Simulation summary

| compound | space group | theory | result |
|---|---|---|---|
| LiSrSbS₃ | P2₁/c, #14 | DFT-r2SCAN | CBM effective mass 0.42 m_e |
| Mg₂Pt₃In₂ | R3̄m, #166 | DFT-r2SCAN | unscreened intraband plasma energy 5.32 eV; minimum unscreened plasma energy over polarizations 2.65 eV; energy of the lowest-lying plasmon 12.40 eV; plasmonic figure of merit −ε′/ε″ at 633 nm 0.49; total solar absorptance of an opaque surface 36 %; light transmittance τv of a 10 nm layer 28 % |